Computed values

At the DD-PBE0 + transition-state theory with r²SCAN prefactors level, O at an interstitial site in a-InGaZnO4 (averaged over sites) (remark: a learned potential made the glass; not checked against measurements; it may sooner change its charge at some sites; a lower hop is often missed) shows a log10 of the lowest-barrier hop's rate per second (charge -2, the spare oxide ion moves on, at 100 °C) of 0.4, a log10 of the lowest-barrier hop's rate per second (charge -2, the spare oxide ion moves on, at 250 °C) of 4.0 and a log10 of the lowest-barrier hop's rate per second (charge -2, the spare oxide ion moves on, at 400 °C) of 6.1. At the HSE06 + transition-state theory with r²SCAN prefactors level, interstitial molecular N2 in amorphous In-Ga-Zn-O with In:Ga:Zn of 1:2:1 (void-adjacent site average) (remark: a learned potential made the glass; not checked against measurements; a lower hop is often missed; one hop doesn't show how mobile it is) shows a log10 of the lowest-barrier hop's rate per second (charge 0, N2 moves to another place, at 100 °C) of -16.4, a log10 of the lowest-barrier hop's rate per second (charge 0, N2 moves to another place, at 250 °C) of -8.1 and a log10 of the lowest-barrier hop's rate per second (charge 0, N2 moves to another place, at 400 °C) of -3.6. At the r²SCAN + transition-state theory level, H interstitial in amorphous In-Ge-O (In:Ge = 5:1) (averaged over sites) (remark: a learned potential made the glass; not checked against measurements) shows a log10 of the lowest-barrier hop's rate per second (charge +1, the proton moves to another O, at 100 °C) of 6.1 and a log10 of the lowest-barrier hop's rate per second (charge +1, the proton moves to another O, at 250 °C) of 8.0. According to HSE06 + transition-state theory with r²SCAN prefactors, an H at an O vacancy site in amorphous In Y oxide with In and Y in the atomic ratio 5:1 (averaged over sites) (remark: a learned potential made the glass; not checked against measurements; in r2SCAN it would probably ionise first at some sites) has a log10 of the lowest-barrier hop's rate per second (charge +1, H moves among the metals, at 100 °C) of -4.5, a log10 of the lowest-barrier hop's rate per second (charge +1, H moves among the metals, at 250 °C) of 0.6 and a log10 of the lowest-barrier hop's rate per second (charge +1, H moves among the metals, at 400 °C) of 3.5. At the HSE06 (relaxed in HSE06) + transition-state theory with r²SCAN prefactors level, an O vacancy filled by one H in amorphous In-Ga-Zn oxide, In:Ga:Zn atomic ratio 2:1:1 (averaged over sites) (remark: a learned potential made the glass; not checked against measurements) shows a log10 of the lowest-barrier hop's rate per second (charge +1, H moves among the metals, at 100 °C) of -9.4, a log10 of the lowest-barrier hop's rate per second (charge +1, H moves among the metals, at 250 °C) of -2.9 and a log10 of the lowest-barrier hop's rate per second (charge +1, H moves among the metals, at 400 °C) of 0.7. According to HSE06 + transition-state theory with r²SCAN prefactors, interstitial H in amorphous In-Sb oxide (In:Sb = 5:1) (mean over sites) (remark: a learned potential made the glass; not checked against measurements; only 4 of 12 sites gave a value; a larger cell would probably lower r2SCAN's barrier at most sites) has a log10 of the lowest-barrier hop's rate per second (charge -1, from H on metal to a hydroxyl, at 100 °C) of 4.7, a log10 of the lowest-barrier hop's rate per second (charge -1, from H on metal to a hydroxyl, at 250 °C) of 7.1 and a log10 of the lowest-barrier hop's rate per second (charge -1, from H on metal to a hydroxyl, at 400 °C) of 8.5. At the HISS + transition-state theory with r²SCAN prefactors level, interstitial O in amorphous Ga-Zn oxide (Ga:Zn = 5:1) (mean over sites) (remark: a learned potential made the glass; not checked against measurements; it may sooner change its charge at most sites; a lower hop is often missed) shows a log10 of the lowest-barrier hop's rate per second (charge 0, the O-O bond passes to another pair of O, at 100 °C) of -10.6, a log10 of the lowest-barrier hop's rate per second (charge 0, the O-O bond passes to another pair of O, at 250 °C) of -3.8 and a log10 of the lowest-barrier hop's rate per second (charge 0, the O-O bond passes to another pair of O, at 400 °C) of 0.0. At the HSE06 (relaxed in HSE06) + transition-state theory with r²SCAN prefactors level, H at an interstitial site in a-In2O3 (averaged over sites) (remark: a learned potential made the glass; not checked against measurements; in r2SCAN it would probably ionise first at some sites; a larger cell would probably lower r2SCAN's barrier at some sites) shows a log10 of the lowest-barrier hop's rate per second (charge -1, H moves among the metals, at 100 °C) of 3.6, a log10 of the lowest-barrier hop's rate per second (charge -1, H moves among the metals, at 250 °C) of 6.3 and a log10 of the lowest-barrier hop's rate per second (charge -1, H moves among the metals, at 400 °C) of 7.8. At the HSE06 (relaxed in HSE06) + transition-state theory with r²SCAN prefactors level, an O vacancy in amorphous SnO2 (mean over sites) (remark: a learned potential made the glass; not checked against measurements; leaves out hops that are too fast for the theory, which lowers the mean) shows a log10 of the lowest-barrier hop's rate per second (charge +2, the vacancy moves, at 100 °C) of 2.0, a log10 of the lowest-barrier hop's rate per second (charge +2, the vacancy moves, at 250 °C) of 5.2 and a log10 of the lowest-barrier hop's rate per second (charge +2, the vacancy moves, at 400 °C) of 6.9. At the HISS + transition-state theory with r²SCAN prefactors level, a-In-Sn-Zn-O (In:Sn:Zn = 1:1:1) containing an H_i defect (averaged over sites) (remark: a learned potential made the glass; not checked against measurements; only 5 of 18 sites gave a value; a larger cell would probably lower r2SCAN's barrier at some sites) shows a log10 of the lowest-barrier hop's rate per second (charge -1, from H on metal to a hydroxyl, at 100 °C) of 4.4, a log10 of the lowest-barrier hop's rate per second (charge -1, from H on metal to a hydroxyl, at 250 °C) of 6.9 and a log10 of the lowest-barrier hop's rate per second (charge -1, from H on metal to a hydroxyl, at 400 °C) of 8.2. At the DD-PBE0 + transition-state theory with r²SCAN prefactors level, oxygen vacancy (V_O) in amorphous indium gallium zinc oxide with In:Ga:Zn = 1:3:6 (averaged over sites) (remark: a learned potential made the glass; not checked against measurements; in r2SCAN it would probably ionise first at most sites; a larger cell would probably lower r2SCAN's barrier at most sites) shows a log10 of the lowest-barrier hop's rate per second (charge 0, the vacancy moves, at 100 °C) of -10.8, a log10 of the lowest-barrier hop's rate per second (charge 0, the vacancy moves, at 250 °C) of -3.7 and a log10 of the lowest-barrier hop's rate per second (charge 0, the vacancy moves, at 400 °C) of 0.3. At the HSE06 + transition-state theory with r²SCAN prefactors level, interstitial molecular N2 in amorphous In-Ga-Zn-O with In:Ga:Zn of 1:1:4 (void-adjacent site average) (remark: a learned potential made the glass; not checked against measurements; a lower hop is often missed; one hop doesn't show how mobile it is) shows a log10 of the lowest-barrier hop's rate per second (charge 0, N2 moves to another place, at 100 °C) of -12.1, a log10 of the lowest-barrier hop's rate per second (charge 0, N2 moves to another place, at 250 °C) of -5.0 and a log10 of the lowest-barrier hop's rate per second (charge 0, N2 moves to another place, at 400 °C) of -1.2. According to HSE06 (relaxed in HSE06) + transition-state theory with r²SCAN prefactors, oxygen vacancy (V_O) in amorphous indium gallium magnesium oxide with In:Ga:Mg = 1:1:1 (averaged over sites) (remark: a learned potential made the glass; not checked against measurements) has a log10 of the lowest-barrier hop's rate per second (charge +2, the vacancy moves, at 100 °C) of 4.6, a log10 of the lowest-barrier hop's rate per second (charge +2, the vacancy moves, at 250 °C) of 7.0 and a log10 of the lowest-barrier hop's rate per second (charge +2, the vacancy moves, at 400 °C) of 8.3. At the HSE06 (relaxed in HSE06) + transition-state theory with r²SCAN prefactors level, H interstitial in amorphous In-Sn-O (In:Sn = 1:1) (averaged over sites) (remark: a learned potential made the glass; not checked against measurements) shows a log10 of the lowest-barrier hop's rate per second (charge +1, the proton moves to another O, at 100 °C) of 3.5, a log10 of the lowest-barrier hop's rate per second (charge +1, the proton moves to another O, at 250 °C) of 6.3 and a log10 of the lowest-barrier hop's rate per second (charge +1, the proton moves to another O, at 400 °C) of 7.8. At the DD-PBE0 + transition-state theory with r²SCAN prefactors level, F interstitial in amorphous In-Ga-O (In:Ga = 3:1) (averaged over sites) (remark: a learned potential made the glass; not checked against measurements; a lower hop is often missed; one hop doesn't show how mobile it is) shows a log10 of the lowest-barrier hop's rate per second (charge -1, F moves to another place, at 100 °C) of 0.1, a log10 of the lowest-barrier hop's rate per second (charge -1, F moves to another place, at 250 °C) of 3.7 and a log10 of the lowest-barrier hop's rate per second (charge -1, F moves to another place, at 400 °C) of 5.7. According to HSE06 (relaxed in HSE06) + transition-state theory with r²SCAN prefactors, a-In-Ga-Zn-O (In:Ga:Zn = 1:4:1) containing an F_i defect (averaged over sites) (remark: a learned potential made the glass; not checked against measurements; a lower hop is often missed; one hop doesn't show how mobile it is) has a log10 of the lowest-barrier hop's rate per second (charge -1, F moves to another place, at 100 °C) of -2.0, a log10 of the lowest-barrier hop's rate per second (charge -1, F moves to another place, at 250 °C) of 2.3 and a log10 of the lowest-barrier hop's rate per second (charge -1, F moves to another place, at 400 °C) of 4.7. According to HSE06 (relaxed in HSE06) + transition-state theory with r²SCAN prefactors, H interstitial in amorphous Sn-Zn-O (Sn:Zn = 1:2) (averaged over sites) (remark: a learned potential made the glass; not checked against measurements; in r2SCAN it would probably ionise first at some sites) has a log10 of the lowest-barrier hop's rate per second (charge -1, H moves among the metals, at 100 °C) of 0.2, a log10 of the lowest-barrier hop's rate per second (charge -1, H moves among the metals, at 250 °C) of 3.9 and a log10 of the lowest-barrier hop's rate per second (charge -1, H moves among the metals, at 400 °C) of 5.9. At the r²SCAN + transition-state theory level, O vacancy in amorphous Sn–Zn–O with a cation ratio Sn:Zn of 2:1 (averaged over sites) (remark: a learned potential made the glass; not checked against measurements) shows a log10 of the lowest-barrier hop's rate per second (charge +2, the vacancy moves, at 100 °C) of 5.1, a log10 of the lowest-barrier hop's rate per second (charge +2, the vacancy moves, at 250 °C) of 7.4 and a log10 of the lowest-barrier hop's rate per second (charge +2, the vacancy moves, at 400 °C) of 8.8.